DFT results

Pca2_1 HfO2 (011) slab in vacuum (6 cation layers), c-axis polarization, per 37 Å² cell: 1 extra F⁻ on the positive side, 1 F in place of O on the negative side by one-shot HSE06 on r2SCAN+rVV10 orbitals and geometries (remark: not checked against measurements; the k-mesh can miss a band edge) -> ionisation energy (polarization's positive face) 8.96 eV, ionisation energy (polarization's negative face) 7.00 eV, electron affinity (polarization's positive face) 3.41 eV, electron affinity (polarization's negative face) 1.45 eV, calculated band gap (counting any surface states) 5.55 eV